Simulation summary

Task: estimate the r2SCAN+rVV10 result for charge-compensated La/Si co-doped polar orthorhombic ZrO₂ (Pca2_1) with La on 12.5% and Si on 6.25% of cation sites and vacancies on 3.12% of O sites (stress-free, one quasi-random Zr26La4Si2O62 cell, single domain, axis 1 the long one and 3 along the polarization as counted from fluorite) (remark: the polar phase is strongly distorted; functionals disagree widely).
Answer: clamped-ion piezoelectric constant e33 0.46 C/m2 and relaxed-ion minus clamped-ion piezoelectric constant e33 -1.59 C/m2

Q: What does r2SCAN+rVV10 give for the reaction Ru(tmm)(CO)3 → Ru(tmm)(CO)2* + CO (Ru(tmm)(CO)3 = tricarbonyl(trimethylenemethane)ruthenium) on wurtzite CoO(0001) with 5.7 bridging OH per nm² (a model of cobalt's native oxide) (1.40 nm² cell) (remark: this method missed its lab check on barriers; a lower path may exist)?
A: The ΔE‡ (from the adsorbed state) is 1.37 eV and the ΔE‡ relative to the separated reactants is 0.69 eV.

Task: estimate the HSE result for S-site Mo in free-standing 2H-MoS₂ single layer (remark: such values missed their lab check).
Answer: (+/0) level relative to the valence band maximum 0.55 eV, (+/0) level's depth below the conduction band minimum 1.67 eV, vacuum-referenced (+1/0) charge transition level -5.82 eV, (0/-) level relative to the valence band maximum 1.62 eV, (0/-) level's depth below the conduction band minimum 0.61 eV and vacuum-referenced (0/-1) charge transition level -4.76 eV

Task: estimate the r2SCAN with spin–orbit coupling result for Ag₂BaSn₂ (space group I4/mmm, tetragonal) (r2SCAN structure).
Answer: average carrier speed at the Fermi level 8.81 ×10⁵ m/s

Q: What does transition-state theory on ωB97M-V//r2SCAN+rVV10 give for the reaction Hthd → thd* + H* (by O-H scission, opening one of the surface's Si-O bonds; Hthd = 2,2,6,6-tetramethyl-3,5-heptanedione (enol)) on amorphous SiO₂ with a methylated surface, used as a model of SiOCH, having 2.8 Si-CH₃ and 1.4 OH per square nanometer (1.45 nm² cell, gas at 10 Pa) (remark: r2SCAN+rVV10 missed its lab check on sticking probabilities; one patch of a glass that a learned potential made; the slab may have a lower form; with estimated vibrations)?
A: The common logarithm of the forward reaction rate coefficient (per second, from the adsorbed state) at 250 °C is -2.5.

Q: What does r²SCAN give for melt-quenched SiOCH thin film on CsCl-type IrAl(110) (layer of 54 atoms per nm², mean of 2 samples, 101 Å² surface cell) (remark: a learned potential made the layer)?
A: The mean Al-C bond length between added atoms and substrate is 2.04 angstrom, the mean Al-O bond length between added atoms and substrate is 1.81 angstrom, the mean Ir-C bond length between added atoms and substrate is 2.11 angstrom, the mean Ir-H bond length between added atoms and substrate is 1.61 angstrom, the mean Ir-O bond length between added atoms and substrate is 2.16 angstrom and the mean Ir-Si bond length between added atoms and substrate is 2.50 angstrom.

Task: estimate the HSE06 ΔSCF on r2SCAN+rVV10 geometries result for a surface Mg atom (bonded to 5 O, and to O of the adsorbate; 0.1 Å above the adsorbate-free surface's top heavy atom; one of 2 alike) beside intact adsorbed CO2 on bare (100) face of MgO (coverage 0.71 per nm²) (remark: its calibration, in a metal, may not carry over).
Answer: Mg 2p3/2 BE (vs. E_vac of the adsorbate-free surface, one-point calibration to experiment) 54.00 eV

Q: What does PBEsol on r2SCAN+rVV10 geometries give for a free-standing (-111) film of 6 cation layers cut from monoclinic (P21/c) HfO2 (bare, doped with 2 Lu for Hf and 1 O vacancy per 44 Å² cell, dopants in the second cation layer) (remark: not checked against measurements)?
A: The solution energy (taking up bixbyite Lu2O3 and giving off monoclinic HfO2) is 0.536 eV per Lu and the E_vac offset change vs. undoped film (dopant-side face − far face) is -0.17 eV.

Task: estimate the PBEsol on rescaled r2SCAN geometries result for a free-standing 0.43 nm thick (0001) film of WC (space group P-6m2) (3 atomic layers, both faces W-terminated, 300 K, current along [1-100]) (remark: not checked against measurements; very sensitive to the Fermi level).
Answer: G_ball/W (ΔEF = -0.2 eV) 3.48 G₀/nm, G_ball/W (ΔEF = -0.1 eV) 3.07 G₀/nm, G_ball/W (ΔEF = +0.1 eV) 5.38 G₀/nm and G_ball/W (ΔEF = +0.2 eV) 6.70 G₀/nm

Task: estimate the r2SCAN+rVV10//rev-vdW-DF2 result for the bond-breaking step BH₃* → BH₂* + H* on oxygen-precovered molybdenum (110), 8.0 O nm⁻² (1.12 nm² cell) (remark: not checked against measurements; the layer rearranges into a higher form than its reference, and a lower one may exist).
Answer: surface reaction energy ΔE, each adsorbate in its own cell -0.22 eV

Q: What does r²SCAN give for the Si adatom on the Si-terminated (101̄1) surface of C40 TaSi₂ (top atoms shifted to the lowest form found in the cut's own cell) (remark: not checked against measurements)?
A: The Vineyard pre-exponential factor of the jump rate across [010] is 7.2 THz and the magnitude of the imaginary phonon frequency at the diffusion saddle point, across [010] is 2.0 THz.

Q: What does vdW-DF2 give for the TiCl₄/NiAl(110) adsorption system with a bare substrate (coverage 1.08 per nm², intact)?
A: The length of the shortest adsorbate-to-surface Ti-Ni bond is 2.33 angstrom.

Q: What does CCSD(T)//PBE0-D3(BJ) give for the gas-phase reaction ZnEt2(NH3) → ZnEt2 + NH3 (remark: not checked against measurements)?
A: The bond dissociation enthalpy (BDE) at 298 K is 32.2 kJ/mol.

Q: What does HSE06-D3(BJ)//r2SCAN+rVV10 give for tetrakis(dimethylamido)hafnium adsorbed on a full inhibitor layer of bis(dimethylamino)dimethylsilane (bound by SiMe2(NMe2)2 + H* → SiC4H12N* + C2H7N; 1.7 per nm²), less one molecule per cell, on amorphous HfO₂ with 6.7 OH/nm² (1.19 nm² cell) (remark: not checked against measurements; one patch of a glass that a learned potential made)?
A: The E_ads of the molecule (negative = bound) is -1.71 eV.

Task: estimate the ωB97X-D3(BJ) result for gaseous C6H5Br⁻ (doublet, anion of: bromobenzene).
Answer: zero-point energy EZP 2.379 eV

Task: estimate the r2SCAN+rVV10 result for dicobalt hexacarbonyl tert-butylacetylene adsorbed on TiN(111), with a full layer of NH in the places of the next N (coverage 0.68 per nm², intact) (remark: an idealized termination).
Answer: minimum nonbonded H(ads)···Ti(surf) distance 3.23 angstrom, largest change in d(Co–Co) from the free to the adsorbed molecule 0.139 angstrom, largest Co-C bond length change upon adsorption 0.036 angstrom and largest change in d(C–C) from the free to the adsorbed molecule -0.014 angstrom